Relaxed structures from a DFT study of the etch step (*Ge)GeF3 + H2O(g) → *GeH + GeF3(OH)(g) (H2O breaking the last Ge-Ge back bond; once the site has reacted with 2 F2) on Ge(110), with one F on each top Ge atom

They can include metastable forms, forms that only their symmetry keeps from distorting, and reference structures, such as a clean host or a free molecule. Many lattices were held, and may come from another functional. Learned potentials proposed many of the starting structures, and made any amorphous part.

A slab (13 F, 59 Ge and 13 H atoms), relaxed in r2SCAN+rVV10 with the first 24 atoms held:
85
Lattice="11.9997 0 0 0 11.3135 0 0 0 27.5" pbc="T T F"
H 2 0.518 6
H 6 0.518 6
H 10 0.518 6
H 0 3.724 6
H 4 3.724 6
H 8 3.724 6
H 2 6.175 6
H 6 6.175 6
H 10 6.175 6
H 0 9.381 6
H 4 9.381 6
H 8 9.381 6
Ge 2 1.414 7.253
Ge 6 1.414 7.253
Ge 10 1.414 7.253
Ge 0 2.828 7.253
Ge 4 2.828 7.253
Ge 8 2.828 7.253
Ge 2 7.071 7.253
Ge 6 7.071 7.253
Ge 10 7.071 7.253
Ge 0 8.485 7.253
Ge 4 8.485 7.253
Ge 8 8.485 7.253
Ge 1.992 0.006 9.242
Ge 9.994 0.016 9.242
Ge 0.001 4.231 9.245
Ge 4 4.241 9.228
Ge 1.994 5.647 9.229
Ge 6.004 5.639 9.218
Ge 3.996 9.909 9.234
Ge 8.004 9.907 9.225
Ge 11.988 9.911 9.226
Ge 6 0.01 9.25
Ge 8.005 4.232 9.258
Ge 10.008 5.648 9.25
Ge 2.003 1.426 11.243
Ge 9.996 1.434 11.243
Ge 3.998 2.835 11.225
Ge 1.976 7.078 11.207
Ge 6.006 7.075 11.181
Ge 8.033 8.442 11.174
Ge 3.993 8.465 11.206
Ge 11.989 8.495 11.208
Ge 5.994 1.404 11.267
Ge 7.987 2.834 11.284
Ge 11.996 2.848 11.273
Ge 10.019 7.03 11.276
Ge 8.03 9.84 13.144
Ge 3.946 4.337 13.156
Ge 1.934 5.703 13.226
Ge 5.965 5.697 13.187
Ge 4.036 9.824 13.225
Ge 0.035 9.943 13.175
Ge 6.038 11.208 13.185
Ge 2.074 11.298 13.222
Ge 9.996 11.295 13.206
Ge 11.962 4.233 13.314
Ge 7.931 4.264 13.29
Ge 9.965 5.681 13.362
H 6.116 0.648 14.506
Ge 2.081 1.381 15.242
Ge 3.894 3.036 15.204
Ge 1.964 7.13 15.229
Ge 6.032 7.071 15.193
Ge 7.973 8.517 15.19
Ge 0.026 8.576 15.179
Ge 9.992 1.298 15.277
F 5.538 2.432 15.324
Ge 0.025 2.718 15.281
Ge 10.024 7.232 15.336
Ge 4.02 8.422 15.254
Ge 8.344 3.118 15.463
F 9.606 4.297 15.875
F 6.201 5.897 16.476
F 0.138 9.703 16.504
F 7.734 9.702 16.451
F 9.98 0.17 16.597
F 2.187 0.366 16.646
F 3.816 4.102 16.555
F 1.832 6.073 16.602
F 4.102 9.554 16.575
F 0.183 3.687 16.713
F 7.423 3.208 16.905
F 10.155 6.554 16.928

A slab (13 F, 59 Ge and 13 H atoms), relaxed in r2SCAN+rVV10 with the first 24 atoms held:
85
Lattice="11.9997 0 0 0 11.3135 0 0 0 27.5" pbc="T T F"
H 2 0.518 6
H 6 0.518 6
H 10 0.518 6
H 0 3.724 6
H 4 3.724 6
H 8 3.724 6
H 2 6.175 6
H 6 6.175 6
H 10 6.175 6
H 0 9.381 6
H 4 9.381 6
H 8 9.381 6
Ge 2 1.414 7.253
Ge 6 1.414 7.253
Ge 10 1.414 7.253
Ge 0 2.828 7.253
Ge 4 2.828 7.253
Ge 8 2.828 7.253
Ge 2 7.071 7.253
Ge 6 7.071 7.253
Ge 10 7.071 7.253
Ge 0 8.485 7.253
Ge 4 8.485 7.253
Ge 8 8.485 7.253
Ge 1.996 0.006 9.241
Ge 9.991 0.017 9.238
Ge 0.004 4.228 9.241
Ge 4.006 4.234 9.235
Ge 1.999 5.641 9.222
Ge 6.004 5.638 9.218
Ge 10.013 5.642 9.248
Ge 4 9.911 9.23
Ge 8 9.91 9.223
Ge 11.985 9.917 9.222
Ge 5.998 0.02 9.263
Ge 8.005 4.229 9.257
Ge 2.008 1.423 11.244
Ge 9.998 1.427 11.243
Ge 4 2.841 11.248
Ge 1.965 7.099 11.173
Ge 6.007 7.077 11.179
Ge 8.039 8.432 11.161
Ge 3.992 8.466 11.198
Ge 11.983 8.506 11.205
Ge 5.998 1.4 11.302
Ge 7.989 2.829 11.281
Ge 11.998 2.84 11.262
Ge 10.023 7.025 11.271
Ge 3.911 4.4 13.139
Ge 8.06 9.807 13.14
Ge 1.899 5.741 13.183
Ge 5.966 5.711 13.19
Ge 4.044 9.819 13.218
Ge 0.052 9.931 13.19
Ge 6.067 11.168 13.203
Ge 2.084 11.297 13.227
Ge 10.01 11.285 13.206
Ge 11.961 4.233 13.289
Ge 7.918 4.256 13.281
Ge 9.958 5.663 13.351
H 6.164 0.53 14.564
F 5.552 2.456 14.956
Ge 2.105 1.402 15.234
Ge 3.908 3.069 15.157
Ge 1.978 7.114 15.207
Ge 6.052 7.08 15.206
Ge 4.026 8.414 15.241
Ge 8.015 8.496 15.202
Ge 0.036 8.557 15.194
Ge 10.002 1.318 15.255
Ge 0.037 2.726 15.254
Ge 10.051 7.183 15.343
Ge 8.306 3.094 15.44
F 9.442 4.33 15.985
F 1.928 5.949 16.503
F 6.215 5.9 16.483
F 0.135 9.688 16.516
F 7.811 9.696 16.455
F 10.008 0.219 16.599
F 4.038 3.962 16.62
F 4.062 9.547 16.565
F 2.198 0.407 16.653
F 0.125 3.714 16.68
F 7.274 3.023 16.808
F 10.244 6.527 16.937

A slab (13 F, 59 Ge and 13 H atoms), relaxed in r2SCAN+rVV10 with the first 24 atoms held:
85
Lattice="11.9997 0 0 0 11.3135 0 0 0 27.5" pbc="T T F"
H 2 0.518 6
H 6 0.518 6
H 10 0.518 6
H 0 3.724 6
H 4 3.724 6
H 8 3.724 6
H 2 6.175 6
H 6 6.175 6
H 10 6.175 6
H 0 9.381 6
H 4 9.381 6
H 8 9.381 6
Ge 2 1.414 7.253
Ge 6 1.414 7.253
Ge 10 1.414 7.253
Ge 0 2.828 7.253
Ge 4 2.828 7.253
Ge 8 2.828 7.253
Ge 2 7.071 7.253
Ge 6 7.071 7.253
Ge 10 7.071 7.253
Ge 0 8.485 7.253
Ge 4 8.485 7.253
Ge 8 8.485 7.253
Ge 2.005 0.013 9.24
Ge 6.001 0.007 9.244
Ge 10.007 0.007 9.243
Ge 8 4.243 9.227
Ge 11.998 4.233 9.247
Ge 5.996 5.64 9.218
Ge 10.005 5.65 9.233
Ge 0.009 9.909 9.226
Ge 3.997 9.905 9.227
Ge 8.005 9.907 9.235
Ge 3.995 4.235 9.256
Ge 1.992 5.65 9.251
Ge 2.003 1.437 11.237
Ge 9.997 1.426 11.245
Ge 8.001 2.834 11.218
Ge 5.992 7.075 11.182
Ge 10.023 7.071 11.22
Ge 3.97 8.448 11.184
Ge 0.008 8.492 11.209
Ge 8.007 8.461 11.208
Ge 6.007 1.404 11.255
Ge 4.013 2.834 11.28
Ge 0.002 2.85 11.275
Ge 1.981 7.034 11.276
Ge 8.036 4.324 13.152
Ge 6.028 5.698 13.188
Ge 10.056 5.686 13.24
Ge 7.969 9.819 13.226
Ge 3.98 9.853 13.154
Ge 11.972 9.945 13.17
Ge 5.978 11.218 13.179
Ge 2.007 11.301 13.199
Ge 9.927 11.294 13.224
Ge 0.036 4.225 13.322
Ge 4.061 4.265 13.287
Ge 2.028 5.684 13.362
H 5.917 0.691 14.484
Ge 9.905 1.373 15.245
Ge 8.102 3.036 15.208
Ge 5.965 7.068 15.197
Ge 10.038 7.126 15.238
Ge 4.029 8.522 15.196
Ge 11.971 8.578 15.172
Ge 1.998 1.282 15.279
Ge 11.965 2.702 15.291
Ge 1.977 7.236 15.339
Ge 7.979 8.416 15.257
F 6.472 2.435 15.432
Ge 3.626 3.117 15.457
F 2.338 4.278 15.844
F 8.25 4.159 16.51
F 5.801 5.891 16.476
F 4.275 9.688 16.472
F 11.845 9.72 16.485
F 2.042 0.133 16.579
F 10.216 6.11 16.635
F 7.893 9.553 16.573
F 9.779 0.368 16.654
F 11.796 3.668 16.723
F 4.523 3.247 16.91
F 1.878 6.549 16.928

A slab (16 F, 60 Ge, 14 H and 1 O atoms), relaxed in r2SCAN+rVV10 with the first 24 atoms held:
91
Lattice="11.9997 0 0 0 11.3135 0 0 0 27.5" pbc="T T F"
H 2 0.518 6
H 6 0.518 6
H 10 0.518 6
H 0 3.724 6
H 4 3.724 6
H 8 3.724 6
H 2 6.175 6
H 6 6.175 6
H 10 6.175 6
H 0 9.381 6
H 4 9.381 6
H 8 9.381 6
Ge 2 1.414 7.253
Ge 6 1.414 7.253
Ge 10 1.414 7.253
Ge 0 2.828 7.253
Ge 4 2.828 7.253
Ge 8 2.828 7.253
Ge 2 7.071 7.253
Ge 6 7.071 7.253
Ge 10 7.071 7.253
Ge 0 8.485 7.253
Ge 4 8.485 7.253
Ge 8 8.485 7.253
Ge 2.009 0.009 9.245
Ge 9.987 0.016 9.241
Ge 4.012 4.234 9.25
Ge 11.995 4.224 9.227
Ge 1.994 5.629 9.202
Ge 6.008 5.649 9.232
Ge 10.004 5.643 9.241
Ge 4.005 9.909 9.235
Ge 8.002 9.911 9.234
Ge 11.988 9.93 9.214
Ge 6 0.016 9.264
Ge 7.999 4.224 9.258
Ge 1.958 7.111 11.114
Ge 11.995 2.798 11.212
Ge 6.019 7.105 11.187
Ge 10.02 7.053 11.239
Ge 3.978 8.457 11.198
Ge 8.043 8.473 11.208
Ge 11.979 8.527 11.194
Ge 2.02 1.419 11.256
Ge 5.996 1.393 11.312
Ge 9.992 1.395 11.268
Ge 4.012 2.845 11.28
Ge 7.993 2.815 11.278
Ge 3.975 4.465 13.143
Ge 1.91 5.723 13.076
Ge 11.984 4.236 13.164
Ge 7.942 4.274 13.246
Ge 6.025 5.786 13.226
Ge 3.975 9.775 13.242
Ge 8.049 9.798 13.249
Ge 0.035 9.938 13.195
Ge 6 11.112 13.186
Ge 2.055 11.304 13.249
Ge 10.001 5.644 13.259
Ge 9.99 11.303 13.285
F 5.5 2.353 14.888
Ge 0.071 2.84 15.148
Ge 1.996 7.015 15.109
Ge 0.074 8.497 15.147
Ge 2.044 1.456 15.232
Ge 3.839 3.113 15.157
Ge 10.101 1.434 15.282
Ge 6.069 7.115 15.3
Ge 10.138 7.08 15.265
Ge 3.976 8.36 15.296
Ge 8.135 8.416 15.309
Ge 8.413 3.196 15.424
Ge 5.905 0.289 15.55
F 7.649 0.735 15.692
F 4.106 0.268 15.762
F 9.286 4.587 16.043
F 6.059 9.967 16.19
F 2.073 5.73 16.305
F 6.092 5.84 16.5
F 0.153 9.602 16.491
F 0.055 3.873 16.552
F 10.234 0.489 16.726
F 8.529 9.428 16.669
F 1.835 0.709 16.787
F 7.257 3.186 16.759
F 4.205 3.651 16.762
F 3.578 9.176 16.782
F 10.524 6.516 16.869
O 5.848 1.124 17.318
H 6.37 1.969 17.303
H 4.95 1.305 17.635

A slab (16 F, 60 Ge and 12 H atoms), relaxed in r2SCAN+rVV10 with the first 24 atoms held:
88
Lattice="11.9997 0 0 0 11.3135 0 0 0 27.5" pbc="T T F"
H 2 0.518 6
H 6 0.518 6
H 10 0.518 6
H 0 3.724 6
H 4 3.724 6
H 8 3.724 6
H 2 6.175 6
H 6 6.175 6
H 10 6.175 6
H 0 9.381 6
H 4 9.381 6
H 8 9.381 6
Ge 2 1.414 7.253
Ge 6 1.414 7.253
Ge 10 1.414 7.253
Ge 0 2.828 7.253
Ge 4 2.828 7.253
Ge 8 2.828 7.253
Ge 2 7.071 7.253
Ge 6 7.071 7.253
Ge 10 7.071 7.253
Ge 0 8.485 7.253
Ge 4 8.485 7.253
Ge 8 8.485 7.253
Ge 2.004 0.006 9.24
Ge 9.985 0.016 9.242
Ge 4.011 4.241 9.237
Ge 11.993 4.223 9.234
Ge 1.989 5.63 9.204
Ge 6.011 5.649 9.236
Ge 10.005 5.648 9.245
Ge 4.003 9.912 9.224
Ge 8 9.907 9.235
Ge 11.986 9.927 9.218
Ge 6.001 0.018 9.27
Ge 8.001 4.226 9.257
Ge 1.952 7.099 11.132
Ge 2.022 1.42 11.242
Ge 11.998 2.804 11.229
Ge 6.019 7.079 11.215
Ge 3.985 8.435 11.16
Ge 8.036 8.463 11.205
Ge 11.983 8.53 11.204
Ge 5.993 1.425 11.306
Ge 9.99 1.405 11.263
Ge 7.998 2.835 11.287
Ge 4 2.861 11.261
Ge 10.027 7.053 11.25
Ge 1.905 5.71 13.103
Ge 11.985 4.218 13.209
Ge 3.948 4.425 13.15
Ge 3.969 9.746 13.191
Ge 8.065 9.796 13.242
Ge 0.041 9.941 13.209
Ge 5.992 11.097 13.154
Ge 2.074 11.302 13.232
Ge 7.95 4.287 13.257
Ge 10.007 5.643 13.27
Ge 5.994 5.758 13.267
Ge 9.997 11.312 13.274
F 5.608 2.423 14.707
Ge 3.942 3.052 15.15
Ge 1.967 7.029 15.124
Ge 2.098 1.426 15.232
Ge 0.085 2.793 15.201
Ge 3.943 8.386 15.247
Ge 0.054 8.511 15.174
Ge 10.071 1.404 15.299
Ge 6.039 7.146 15.326
Ge 10.118 7.089 15.268
Ge 8.114 8.417 15.291
Ge 8.398 3.196 15.423
Ge 5.96 0.285 15.526
F 9.536 4.443 15.939
F 7.473 0.815 16.177
F 5.976 9.961 16.165
F 2 5.807 16.372
F 3.467 9.495 16.506
F 0.12 9.588 16.534
F 4.744 0.936 16.568
F 0.174 3.778 16.628
F 4.266 3.874 16.614
F 6.103 6.015 16.643
F 8.47 9.464 16.634
F 10.206 0.392 16.692
F 1.997 0.507 16.691
F 7.219 3.4 16.653
F 10.414 6.529 16.888
